La4Y2O9 in C2/m, +1% biaxial strain in the (001) plane
functional: PBE
longest La–X distance (X = first-shell neighbor): 2.727 Å
strain perpendicular to the (001) plane: -1.408 %

La2OSe2 in P21/c, -1.6% biaxial strain in the (001) plane
functional: PBEsol
longest La–X distance (X = first-shell neighbor): 2.434 Å
strain perpendicular to the (001) plane: 1.388 %

B1 La1 N2 in P-1, +3% (010) biaxial strain
functional: PBEsol
longest La–X distance (X = first-shell neighbor): 3.025 Å
strain perpendicular to the (010) plane: -2.577 %

Ga1 La1 O3 in Imma
functional: PBE
longest La–X distance (X = first-shell neighbor): 2.514 Å

Al1 Ga3 La2 Ni2 in Amm2, +3% (010) biaxial strain
functional: PBEsol
longest La–X distance (X = first-shell neighbor): 3.536 Å
strain perpendicular to the (010) plane: -1.864 %

La3 Sn4 in Cmcm, under uniaxial strain of -2.25% in the [010] direction
functional: PBE
longest La–X distance (X = first-shell neighbor): 3.534 Å
average lateral strain: 0.665 %

K1 La1 S4 Si1 in P21/m, under uniaxial strain of -0.5% in the [100] direction
functional: r2SCAN
longest La–X distance (X = first-shell neighbor): 2.986 Å
average lateral strain: 0.138 %

Bi2 La1 in Cmce, +2% (010) biaxial strain
functional: PBEsol
longest La–X distance (X = first-shell neighbor): 3.560 Å
strain perpendicular to the (010) plane: -0.882 %

C1 Cl1 La1 N2 in P21/m, +3% (001) biaxial strain
functional: PBEsol
longest La–X distance (X = first-shell neighbor): 2.679 Å
strain perpendicular to the (001) plane: -2.314 %

La1 Na1 O6 Zr2 in Pmm2
functional: PBE
longest La–X distance (X = first-shell neighbor): 2.771 Å

orthorhombic LaMnO3, -0.8% (001) biaxial strain
functional: r2SCAN
longest La–X distance (X = first-shell neighbor): 2.818 Å
strain perpendicular to the (001) plane: 0.737 %

La3 Nb1 O7 in Cmcm, +1% (001) biaxial strain
functional: PBE
longest La–X distance (X = first-shell neighbor): 2.802 Å
strain perpendicular to the (001) plane: -0.614 %

La1 Na2 O4 Y1 in C2/m, under uniaxial strain of -1% in the [100] direction
functional: r2SCAN
longest La–X distance (X = first-shell neighbor): 2.436 Å
average lateral strain: 0.112 %

LaYCo4Au4As4 in Pm, -1% uniaxial strain along [100]
functional: PBEsol
longest La–X distance (X = first-shell neighbor): 3.487 Å
average lateral strain: 0.369 %

La2 Pt1 Si6 in Amm2, -2.4% (001) biaxial strain
functional: PBEsol
longest La–X distance (X = first-shell neighbor): 3.385 Å
strain perpendicular to the (001) plane: 1.543 %

La1 Li1 P2 Pb1 in Pmmm, under uniaxial strain of -0.75% in the [100] direction
functional: PBE
longest La–X distance (X = first-shell neighbor): 3.127 Å
average lateral strain: 0.120 %

LaAu3SiAl in P2/m, -1.5% uniaxial strain along [100]
functional: PBE
longest La–X distance (X = first-shell neighbor): 3.636 Å
average lateral strain: 0.487 %

Br1 Cl2 La1 in Pm, under uniaxial strain of +1.5% in the [100] direction
functional: PBEsol
longest La–X distance (X = first-shell neighbor): 3.110 Å
average lateral strain: -0.375 %

La1 Nb2 O8 Y1 in C2, under uniaxial strain of -1% in the [010] direction
functional: PBE
longest La–X distance (X = first-shell neighbor): 2.511 Å
average lateral strain: 0.174 %

Ba1 Bi1 Cl8 La1 in C2, under uniaxial strain of -1% in the [010] direction
functional: PBEsol
longest La–X distance (X = first-shell neighbor): 2.880 Å
average lateral strain: 0.292 %

La1 O8 Sc1 Ta2 in Cm, -1% (001) biaxial strain
functional: PBEsol
longest La–X distance (X = first-shell neighbor): 2.608 Å
strain perpendicular to the (001) plane: 0.647 %

LaYTe6 in Amm2, +1.6% biaxial strain in the (001) plane
functional: PBE+D3(BJ)
longest La–X distance (X = first-shell neighbor): 3.373 Å
strain perpendicular to the (001) plane: -1.026 %

La2 Lu1 O6 Y1 in Pm, under uniaxial strain of -3% in the [001] direction
functional: PBE
longest La–X distance (X = first-shell neighbor): 2.811 Å
average lateral strain: 2.056 %